First-principles data

When copper metavanadate(100) surface in P2<sub>1</sub>/c, #14 is calculated with r²SCAN (remark: may be polar), the surface energy σ is 1.0 J m⁻².

We ran r²SCAN on the (100) surface of Li10SrLa4Al4SiO20 in Cm and found that its surface energy σ is 1.3 J m⁻².

When K<sub>3</sub>Gd<sub>3</sub>O<sub>5</sub>NH(001) surface in Cmc2<sub>1</sub>, #36 is calculated with r²SCAN (remark: may be polar), the surface energy σ is 0.6 J m⁻².

We ran r²SCAN on intermetallic Y<sub>2</sub>Pt(001) surface in Pnma, #62 and found that its surface energy σ is 1.0 J m⁻².

When a (0001)-oriented surface of K<sub>11</sub>Zr<sub>24</sub>N<sub>36</sub> (potassium zirconium nitride) in P-31m, #162 is calculated with r²SCAN, the surface energy σ is 1.7 J m⁻².

When Ba<sub>2</sub>RhPdB<sub>2</sub>N<sub>2</sub>(001) surface in P-4m2, #115 is calculated with r²SCAN, the surface energy σ is 0.4 J m⁻².

We ran r²SCAN on a (121)-oriented surface of TaFeSi<sub>2</sub> (tantalum iron silicide) in Pbam, #55 and found that its surface energy σ is 2.1 J m⁻².

We ran r²SCAN on Li<sub>4</sub>TeO<sub>5</sub>(21-1) surface in P-1, #2 and found that its surface energy σ is 0.9 J m⁻².

When SrCaBN<sub>2</sub>F(110) surface in Pnma, #62 is calculated with r²SCAN, the surface energy σ is 0.8 J m⁻².

We ran r²SCAN on a (001)-oriented surface of BaLa<sub>2</sub>Cu<sub>2</sub>O<sub>7</sub> (barium lanthanum copper oxide) in I4/mmm, #139 (remark: may be polar) and found that its surface energy σ is 1.0 J m⁻².

When the (111) surface of Hg5Cd12GeSe6S12 in Cm is calculated with r²SCAN+rVV10, the surface energy σ is 0.4 J m⁻².

When the (011) surface of FeCo2B in Pnma is calculated with r²SCAN, the surface energy σ is 2.7 J m⁻².